{"compound": "tetragonal Ni₂₀BaN₄", "space_group": "P4/mmm", "method": "r2SCAN", "remark": "the magnetic order is undecided", "net spin moment [μB per atom]": 0.31}